Computed values

crystal, space group, case, method, mean NN distance [angstrom], z_max − z_min of the slab's atomic positions [angstrom], separation of the closest pair of atoms [angstrom]
LaTaO4, I-4m2, "(100) surface, 4.0 Å film", DFT (PBEsol), 1.967, 2.880, 1.819
MgInAl2Si2, Pmn21, "(100) surface, 6.0 Å film", DFT-LDA, 2.609, 4.452, 2.492
B11 AgZr, -, "(110) slab, 9.7 Å thick film", r2SCAN meta-GGA, 2.860, 7.438, 2.814
TiSnPb2O6, No. 87, "(100) slab, 8.5 Å thick film", DFT (PBE), 2.057, 8.039, 1.743